When gallium incorporated on the germanium sublattice (Ga_Ge) in SrPdAgGe2 (I-4m2) (1 in 10) is calculated with r²SCAN, the substitution energy is -0.02 eV. When SrNi4P2 (Cmmm) is calculated with r²SCAN+rVV10, the D(E) averaged from about 0.2 eV below to about 0.2 eV above EF is 0.805 states/eV per atom. We ran MS-PBEl on a neutral missing thallium atom (v_Tl) in TlSnCl3 (R-3) (30-atom cell) and found that its net spin magnetisation per cell is 1 μ_B and its largest local magnetic moment (spin contribution) is 0.356 μ_B. We ran r²SCAN on Pt substituting for Ni in TiCoNiCu (F-43m) (1 in 8) and found that its lattice constant a is 5.746 Å, its average bond length at the dopant site (8 nearest neighbors) is 2.556 Å and its change in average atomic volume is 1.513 %. When a neutral missing hydrogen atom (v_H) (site 1 of 2) in β-RbSiH3 (30-atom cell, from the pure elements) is calculated with r²SCAN, the E_f is 1.13 eV. We ran HSE on Ag2AlGaS2Te2 (C2) and found that its mean nearest-neighbour (NN) distance of gallium for a coordination number of 4 is 2.460 Å and its mean nearest-neighbour (NN) distance of aluminum for a coordination number of 4 is 2.440 Å. When Ti5Pt (P2/m) is calculated with rev-vdW-DF2, the D(E) averaged from about 0.4 eV below to about 0.4 eV above EF is 1.331 states/eV per atom. We ran HSE03 on a nanosheet of HfTaSe (P4/nmm) (1 layer) and found that its computed bandgap is 0.00 eV. We ran GGA-PBEsol on Pd2Ge3 (Pnma) and found that its cell volume per atom is 16.8 Å³/atom. When a (110) slab of TiRhAs (about 8 Å thick (on the ordered crystal's own axes)) is calculated with LDA, the valence band maximum below the vacuum level is 4.49 eV. We ran HSE on chlorine incorporated on the sulfur sublattice (Cl_S) in K2Cd2STe2 (C2/m) (1 in 4) and found that its substitution energy is 0.39 eV. We ran GGA-PBEsol on the (100) face of YZnRhGe2 (I-4m2) (8.0 Å film) and found that its work function is 3.80 eV.